formula	symmetry	method	remark	ω_max(Γ) [cm⁻¹]
La1 Rh2 Zn5	Immm, no. 71	PBEsol	without LO-TO splitting	260
Br1 I2 La1	Cmcm, no. 63	rVV10	without LO-TO splitting	156
Ca2 Sr1 Zn2	Cmmm, no. 65	PET-OMAD-S (machine-learned potential)	without LO-TO splitting	173
At1 Co1 O6 Sr1	P312, no. 149	PBEsol	without LO-TO splitting	640
C5 Mo2 Si3	Imm2, no. 44	PET-MAD-S 1.6 (machine-learned potential)	without LO-TO splitting	771
silver orthotellurate (Ag6TeO6)	R-3, no. 148	PBEsol	without LO-TO splitting	595
Ag1 Br3 Mn1	C2/m, no. 12	PBEsol	without LO-TO splitting	185
Sn2Se3	P-3m1	rVV10	without LO-TO splitting	187
Fe2 Ga1 Ti3	P4/mmm, no. 123	PBEsol	without LO-TO splitting	341
Al1 Si1 Ta4	I422, no. 97	MACE-MPA-0 (machine-learned potential)	without LO-TO splitting	420
Cu1 Ni1 Y1	Pmma, no. 51	PBEsol	without LO-TO splitting	265
Co1 Cu2	P-6m2, no. 187	PET-OMat-S (machine-learned potential)	without LO-TO splitting	260
Mn1 Nb1 Ru1 Ti1	P4mm, no. 99	PBEsol	without LO-TO splitting	346
VNbO4	Pbcn	PET-OMat-S (machine-learned potential)	without LO-TO splitting	767
Bi2Ti2O7	C2/m	PBEsol	without LO-TO splitting	827
In1 Mg2 Sn1 Sr1	I4mm, no. 107	PBEsol	without LO-TO splitting	237